With r2SCAN+rVV10, we obtain for CsCeAgS₃ [Cmcm] a nearest-neighbour bond length d(Ag–S) of 2.48 angstrom, a nearest-neighbour bond length d(Ce–S) of 2.76 angstrom and a nearest-neighbour bond length d(Cs–S) of 3.48 angstrom.
Calculations on MgCuSi [Imm2] with r2SCAN yield an unscreened free-carrier plasma energy ħω_p of 5.62 eV, a lowest unscreened intraband plasma energy over electric-field directions of 5.16 eV, a first (lowest) plasmon energy of 15.52 eV, a fraction of incident sunlight absorbed by an opaque specimen of 43 %, a VLT (10 nm film) of 17 % and a spectral width of the hyperbolic regime of 0.00 eV.
Calculations on Sc₂Rh₃Sn [P3̄m1] with r2SCAN yield a Rh-site μ_spin magnitude (incl. SOC) of 0.11 μ_B and a total ms (with SOC) of 0.29 μB per formula unit.
With r2SCAN, we obtain for CaY₂SnN [P4/mmm] an abs. cross section per particle volume (small sphere in water, 400–700 nm) of 12 μm²/μm³ and an abs. cross section per particle volume (small sphere in water, 700–1350 nm) of 9.2 μm²/μm³.